1. hexagonal lanthanum(III) oxide (No. 164), germanium incorporated on the lanthanum sublattice, charge 0, spin 1/2, about C3v symmetry, nucleus: Ge with 4 O at 1.89 to 1.93 Å, part of the defect and with the most spin: r2SCAN on HSE06 geometries (remark: this charge is never the stable one) ⁷³Ge quadrupolar coupling constant 22.4 MHz, Voronoi atomic spin population ρ 0.426 electrons
2. rutile germanium oxide, chromium incorporated on the germanium sublattice, charge +1, spin 1/2, about D2h symmetry, nucleus: Ge with 6 O at 1.86 to 1.90 Å, 2.89 Å from the atom with the most spin, mean of 2 alike: PBEsol on HSE06 geometries ⁷³Ge quadrupolar coupling constant 13.4 MHz, Voronoi atomic spin population ρ 0.014 electrons
3. alpha-aluminium oxide, germanium-germanium pair (Ge_Al–Ge_Al), charge +1, spin 1/2, about C3 symmetry, nucleus: Ge with 3 O at 1.89 Å, part of the defect and with the most spin: DD-PBE0 on HSE06 geometries (remark: this charge is never the stable one) ⁷³Ge quadrupolar coupling constant -21.2 MHz, Voronoi atomic spin population ρ 0.411 electrons
4. wurtzite aluminium nitride, germanium-germanium pair (Ge_Al–Ge_Al), charge -1, spin 1/2, about Cs symmetry, nucleus: Ge with 4 N at 1.88 to 2.01 Å, part of the defect and with the most spin: HSE (remark: this charge is never the stable one) ⁷³Ge quadrupolar coupling constant -35.1 MHz, asymmetry parameter of the electric-field-gradient (EFG) tensor 0.52, Voronoi atomic spin population ρ 0.282 electrons, l = 0 projected spin population in the atom's PAW sphere 0.164 electrons, site-projected net spin of p character (PAW sphere) 0.055 electrons, Nd↑ − Nd↓ in the atom's PAW sphere 0.012 electrons
5. wurtzite gallium mononitride (No. 186), germanium-fluorine pair (Ge_Ga–F_i), charge +1, spin 1/2, about C1 symmetry, nucleus: Ge with 4 N at 1.89 to 1.91 Å, part of the defect, 4.11 Å from the atom with the most spin: HSE (remark: this charge is never the stable one) ⁷³Ge quadrupolar coupling constant -12.5 MHz, asymmetry parameter of the electric-field-gradient (EFG) tensor 0.08, Voronoi atomic spin population ρ 0.000 electrons
6. bixbyite yttrium(III) oxide, germanium-silicon pair (Ge_Y–Si_Y), charge +1, spin 1/2, on the Y site with 6 O at a mean 2.28 Å and the Y site with 6 O at a mean 2.28 Å, about C1 symmetry, nucleus: Ge with 3 O at 1.82 to 1.89 Å, part of the defect and with the most spin: HSE (remark: this charge is never the stable one; the sign means little, as η is near 1) ⁷³Ge quadrupolar coupling constant 21.3 MHz, asymmetry parameter of the electric-field-gradient (EFG) tensor 0.90
7. β-Ga2O3 (C2/m), Ge on Ga's site next to interstitial O, charge 0, spin 1/2, on the Ga site with 4 O at a mean 1.84 Å, about C1 symmetry, nucleus: Ge with 5 O at 1.79 to 1.88 Å, part of the defect, 1.88 Å from the atom with the most spin: r2SCAN on HSE06 geometries (remark: this charge is never the stable one) ⁷³Ge quadrupolar coupling constant -22.2 MHz, Voronoi atomic spin population ρ -0.002 electrons